DFT results

Calculations on Mn<sub>3</sub>Na<sub>2</sub>Cl<sub>8</sub> (#166) with r2SCAN meta-GGA yield a density of 2.63 g cm⁻³ and an atomisation energy per atom of 3.48 eV/atom.
Calculations on NaSm(CO3)2 (Pmc21) with PBE0 yield a density of 4.31 g cm⁻³ and a decomposition energy (negative if stable) of -6 meV atom⁻¹.
Calculations on FeClF<sub>2</sub> (#9) with r2SCAN+U yield a density of 3.47 g cm⁻³ and a decomposition energy (negative if stable) of 92 meV atom⁻¹.
With DFT (PBE), we obtain for eitelite Na<sub>2</sub>MgC<sub>2</sub>O<sub>6</sub> a density of 2.64 g cm⁻³, a decomposition energy (negative if stable) of -11 meV atom⁻¹ and an atomisation energy per atom of 5.34 eV/atom. Experimentally, it has a density of 2.729 g/cm³ (288 K).
With DFT (PBE), we obtain for BiPdCa (#62) a density of 7.94 g cm⁻³, a decomposition energy (negative if stable) of -83 meV atom⁻¹, an atomisation energy per atom of 3.47 eV/atom and a total density of states (TDOS) at E<sub>F</sub> of 0.51 per eV per atom.
With r2SCAN meta-GGA, we obtain for Ti3Rh3Sb2As (Imm2) a density of 7.80 g cm⁻³, a decomposition energy (negative if stable) of 16 meV atom⁻¹ and an atomisation energy per atom of 5.21 eV/atom.
With r2SCAN meta-GGA, we obtain for CuCr2VO6 (R3) a density of 5.38 g cm⁻³ and an atomisation energy per atom of 5.39 eV/atom.
With r2SCAN meta-GGA, we obtain for RuMnBiO<sub>6</sub> (#149) a density of 6.99 g cm⁻³ and an atomisation energy per atom of 4.70 eV/atom.